DFT results

Formula & Symmetry & System & Theory & Remark & Result \\
\hline
V + Co system (two neutral atoms in free space) & - & most stable electronic state found, plus sign indicates excess positive charge on the Co side & scalar-relativistic r²SCAN & - & μ(R = 0.2 Å) 1.67 D; μ(R = 0.25 Å) 0.60 D; μ(R = 0.3 Å) 0.41 D; μ(R = 0.35 Å) 1.01 D; μ(R = 0.4 Å) -0.07 D; μ(R = 0.45 Å) -2.28 D \\
α-cristobalite SiO2(101) with 4.9 single silanols per nm² & - & reaction O-Hf(C5H5)(NMe2)2* + H2S → O-Hf(C5H5)(NMe2)(SH)* + HNMe2 (co-reactant's ligand exchange; following O-H* + HfCp(NMe2)3 → O-Hf(C5H5)(NMe2)2* + HNMe2; the grafted Hf is bonded to one O of the surface), 1.63 nm² cell & rev-vdW-DF2//r²SCAN+rVV10 & r2SCAN+rVV10 missed its lab check on barriers; a lower path may exist & E$_a$ from the adsorbed state 0.68 eV; transition-state energy relative to the separated reactants 0.26 eV; reverse activation energy from the adsorbed products 0.78 eV \\
oxygen vacancy with incorporated fluorine near the interface between amorphous HfO$_2$ and the amorphous InGa$_3$Zn$_2$O$_8$ beneath it & - & d$_{int}$ = 2.5 Å (in a-InGa$_3$Zn$_2$O$_8$, from interface #1) & DFT-r2SCAN & one site in one model; includes a wider rearrangement of the stack; a lower structure may be missing; not checked against measurements & binding energy of F relative to a free F atom (positive if bound), Fermi level at the VBM of amorphous InGa$_3$Zn$_2$O$_8$ 3.34 eV; fluorine binding energy (positive when bound, relative to the free atom) for a midgap Fermi level in amorphous InGa$_3$Zn$_2$O$_8$ 4.19 eV; energy released on binding a free F atom, with the Fermi level at the conduction-band minimum of amorphous InGa$_3$Zn$_2$O$_8$ 5.04 eV \\
H + Co system (two neutral atoms in free space) & - & lowest state found, E(AB) − E(A) − E(B) & scalar-relativistic r²SCAN & not checked against measurements & interatomic potential at 0.25 Å 395.7 eV; interatomic potential at 0.3 Å 257.5 eV \\
formation of RuH$_2$(CH$_2$CHCH$_2$)$_2$ from Ru(CH$_2$CHCH$_2$)$_2$ and H$_2$ by gas-phase oxidative addition & - & - & ωB97M-V//ωB97X-D3(BJ) & - & κ$_{Eckart}$ (highest TS, 100 °C) 1; κ$_{Eckart}$ (highest TS, 200 °C) 1; κ$_{Eckart}$ (highest TS, 300 °C) 1; κ$_{Eckart}$ (highest TS, 400 °C) 1 \\
cubic Ir & Fm$\bar{3}$m & off-center O_Ir defect, 108 atoms in the defect-free supercell & DFT-r2SCAN & not checked against measurements & energetic preference for this site over interstitial O (any removed host atom referenced to the bulk) 0.35 eV \\
monoclinic InGaZnO$_4$ & P2/m & lithium atom occupying a zinc lattice site neighboring hydrogen at an interstitial site, Ga and Zn ordered in rows, charge +1, spin 1/2, about C1 symmetry, nucleus: O with 2 Ga at 1.91 to 2.11 Å and 2 Zn at 1.97 to 2.02 Å, 2.65 Å from the atom with the most spin & DFT-HSE06 & - & N$_p$↑ − N$_p$↓ in the atom's PAW sphere 0.052 electrons \\
gas-phase dissociative ionization e⁻ + Al(allyl)2 → Al(allyl)⁺ (rearranged) + allyl + 2 e⁻ & - & - & ωB97M-V//ωB97X-D3(BJ) & not checked against measurements & thermochemical threshold E$_{th}$(0 K) 8.56 eV \\
gas-phase dissociative electron attachment e⁻ + SnMe2(OH)2 → SnMe(OH)2⁻ + CH3 & - & - & ωB97M-V//ωB97X-D3(BJ) & not checked against measurements & thermochemical threshold E$_{th}$(0 K) 0.62 eV \\
NH$_2$/NH-terminated amorphous Si$_3$N$_4$ (4.3 NH$_2$/nm², 4.3 NH/nm²) & - & reaction N-H* + SiCl4 → N-SiCl3* + HCl, A = 1.16 nm² per cell & rev-vdW-DF2//r²SCAN+rVV10 & r2SCAN+rVV10 missed its lab check on barriers; includes a surface proton's move; its edge-sharing tetrahedra may be unusually reactive; one patch of a glass that a learned potential made; the slab has a lower form & activation barrier relative to the adsorbed state 0.69 eV \\
hydroxylated monoclinic HfO$_2$ ($\bar{1}$11) facet with 2.3 terminal OH and 2.3 μ-OH groups per nm² & - & surface Hf atom (bonded to 6 O, and to I of the adsorbate; 1.5 Å below the adsorbate-free surface's top heavy atom) beside reacted HI (split into I (on Hf) and H (on O)), adsorption density 0.76 nm⁻² & r²SCAN+rVV10 & other products may be lower & shortest Hf–O bond length 2.07 angstrom; maximum bond distance r$_{max}$(Hf–O) 2.25 angstrom; bond length between surface Hf and adsorbate I 2.94 angstrom \\
non-crystalline Al$_2$SiO$_5$ & - & one H2 molecule, at rest in the lowest-energy site of one cell, centered 2.48 Å from the nearest atom of the pristine glass, shortest contact H–O 2.30 Å & r²SCAN+rVV10 & a learned potential made the glass; bonds of the glass change; counted from a lower form of the glass & molecular Bader charge 0.00 e; molecular bond length d 0.746 angstrom; max. atomic displ. (host atoms) 0.66 angstrom; glass-network distortion energy ΔE$_{dist}$ 0.02 eV \\
Al3Ti & I4/mmm & free-standing 0.69 nm thick (112) film, D022 structure, 3 atomic layers & PBEsol on rescaled r²SCAN geometries & functionals differ widely on its moments & max. site magnetic moment 0.00 μB \\
substitutional Mg on Co sites at the Σ11 (113)[1$\bar{1}$0] symmetric tilt grain boundary of fluorite-type CoSi$_2$ & - & A = 0.94 nm² per solute & DFT-r2SCAN & not checked against measurements & E$_{seg}$ at the most stable segregation site, relative to a substitutional site in bulk CoSi$_2$ (negative if bound) -2.34 eV \\
Al(CH$_3$CH(CH$_2$)CH$_3$)2Cl* → Al(CH$_3$CH(CH$_2$)CH$_3$)2* + Cl* on the Al/Ni-terminated NiAl(110) surface & - & - & harmonic transition-state theory on RPBE//rev-vdW-DF2 & the saddle has no imaginary mode on a rigid slab & 200 °C forward rate constant, log10(k/s⁻¹) 8.7; 300 °C forward rate constant, log10(k/s⁻¹) 9.4; 400 °C forward rate constant, log10(k/s⁻¹) 9.9; log10 of the reverse rate coefficient in s⁻¹ per surface site at 300 °C, for unit coverages of the reacting species 10.2; log10 of the reactive sticking coefficient at 300 °C -10.1 \\
gas-phase reaction InH2(tBu) → InH + isobutane & - & - & r²SCAN-D4//PBE0-D3(BJ) & not checked against measurements & enthalpy change of the reaction at 298 K -31.7 kJ/mol \\
diamond cubic Si & Fd-3m & interstitial Pt, in its lowest form at each charge & DFT-HSE06 & a charge isn't stable at this strain & E$_v$-referenced +1/0 charge-state transition energy at -2% biaxial strain in the (001) plane, most favourable orientation -0.004 eV; E$_v$-referenced +1/0 charge-state transition energy at +2% biaxial strain in the (001) plane, most favourable orientation -0.066 eV; ε(+1/0) − E$_{VBM}$ for the lowest-energy orientation under [110] uniaxial stress at -1% strain -0.016 eV \\
CaF2 & Fm-3m & H migration by the interstitial mechanism, path: the lowest for long-range travel, charge +1 & DFT-HSE06 & not checked against measurements & barrier height for migration 0.52 eV; migration volume (positive if pressure raises the barrier) 0.9 Å^3; dE_m/dε for in-plane biaxial strain, (001) plane (ε > 0 in tension, min. over orientations) -15 meV/%; strain derivative of the migration barrier for biaxial strain in the (001) plane (tensile positive), maximum over orientations 10 meV/%; lower limit over orientations of the slope of hopping barrier versus tensile strain, uniaxial loading along [110] -24 meV/%; (∂E$_m$/∂ε)_max over orientations, uniaxial stress along [110], tension positive 17 meV/% \\
the reaction CH2C(C)CH* → CH2CC* + CH* on Al-terminated RuAl(100) & - & - & RPBE//rev-vdW-DF2 & - & activation barrier relative to the adsorbed reactant 1.27 eV \\
amorphous In-Ga-Zn oxide (In:Ga:Zn = 5:1:3) & - & H atom (of a hydroxyl; nearest O at 0.969 and 2.45 Å; its O has Zn at 2.25 Å (which has 5 O), In at 2.33 Å (6 O), In at 2.48 Å (5 O)) at interstitial H (charge +1; as a hydroxyl; nearest metals Zn at 2.6 Å, In at 2.8 Å, Zn at 2.8 Å, In at 2.9 Å and Ga at 3.0 Å) & LAK on r²SCAN geometries & such values missed their lab check, which had only other elements; a learned potential made the glass; includes a lasting rearrangement of the glass & ²H quadrupole coupling constant C_Q 0.299 MHz; quadrupolar asymmetry parameter η$_Q$ 0.02 \\
gas-phase reaction PMe → P + Me & - & - & a collision-limit estimate on PBE0-D3(BJ) & not checked against measurements & log₁₀ of the upper-bound high-pressure-limit rate coefficient in s⁻¹ at 200 °C -14.7; log₁₀ of the upper-bound high-pressure-limit rate coefficient in s⁻¹ at 300 °C -9.3; log₁₀ of the upper-bound high-pressure-limit rate coefficient in s⁻¹ at 400 °C -5.5 \\
hydroxylated monoclinic ZrO$_2$ ($\bar{1}$11) surface with a bridging OH density of 4.5 nm⁻² & - & reaction O-H* + Hf(NMe2)4 → O-Hf(NMe2)3* + HNMe2 (Hf(NMe2)4 = tetrakis(dimethylamido)hafnium), A = 1.33 nm² per cell & ωB97M-V//r²SCAN+rVV10 & not checked against measurements & reaction energy from the separated reactants to the separated products -3.40 eV \\
the reaction N2H4* → 2 NH2* on Ru(0001) precovered with 1.3 (Cp) per nm² & - & 1.59 nm² cell & harmonic transition-state theory on rev-vdW-DF2 & this method missed its lab check on clean surfaces' barriers; any barrier to entering the layer is left out & log₁₀ of the reaction probability per gas-surface collision at 300 °C, without blocking by the layer 0.0 \\
loss of one H atom from adsorbed CHCHC to the Ni(111) surface, leaving CCHC* and H* & - & - & RPBE//rev-vdW-DF2 & - & activation barrier relative to the adsorbed reactant 0.87 eV \\